First-principles data

Ni5Co4Fe3 (Pmm2)
functional: MACE-MPA-0 (machine-learned potential)
GH: 87.74 GPa
Young's modulus E in the Hill approximation: 227.4 GPa
Hill-averaged Poisson ratio: 0.296

SnGe2CSi8 (P1)
functional: PET-OMAD-S (machine-learned potential)
GH: 48.93 GPa
Young's modulus E in the Hill approximation: 123.8 GPa
maximum phonon frequency at Γ (simulation cell): 648.2 cm⁻¹
energy relative to the composition-weighted average of SnGeSi4 and GeCSi4 in their P-1 forms: 82.78 meV atom⁻¹
Hill-averaged Poisson ratio: 0.265
empirically predicted hardness HV: 7.388 GPa

Pd2Pt3 (C2/m)
functional: EAM (force field)
GH: 65.23 GPa
Young's modulus E in the Hill approximation: 181.5 GPa

SiSe2 (I-42d)
functional: DFT-PBE
GH: 14.33 GPa
Young's modulus E in the Hill approximation: 34.52 GPa
elastic tensor component C11: 38.97 GPa
elastic tensor component C12: -1.58 GPa
elastic tensor component C13: 17.93 GPa
elastic tensor component C33: 35.53 GPa

Ta3Ge4Si2 (C222)
functional: PET-OMAD-S (machine-learned potential)
GH: 114.2 GPa
Young's modulus E in the Hill approximation: 278.8 GPa

Os4GeSn3 (R3)
functional: MACE-MPA-0 (machine-learned potential)
GH: 75.73 GPa
Young's modulus E in the Hill approximation: 198.7 GPa
elastic tensor component C11: 288.1 GPa
elastic tensor component C12: 138.2 GPa
elastic tensor component C13: 106.9 GPa
elastic tensor component C33: 301.3 GPa

HgNa2SI (P4/mmm)
functional: DFT-r2SCAN
GH: 9.43 GPa
Young's modulus E in the Hill approximation: 24.92 GPa

Ru2GeSi (P2_1)
functional: PET-OMat-S (machine-learned potential)
GH: 78.59 GPa
Young's modulus E in the Hill approximation: 205.7 GPa
Hill-averaged Poisson ratio: 0.309
polycrystalline longitudinal sound velocity: 5.613 km s⁻¹
speed of sound (shear waves, polycrystal): 2.954 km s⁻¹
Debye characteristic temperature from elastic data: 408.4 K